DFT results

interfacial diffusion of S at the Cu(111)/TaN(0001) coincidence interface with N-terminated WC-type TaN, matched at 4:3 surface cells, rotated by 30°, TaN strained by -0.6% and -0.6% by DFT (r2SCAN) (remark: this method missed its lab check; an idealized interface) → substitutional S energy relative to the most stable S site there 0.00 eV, energy of the S–vacancy pair on the Cu lattice sites above the S ground-state configuration there 0.04 eV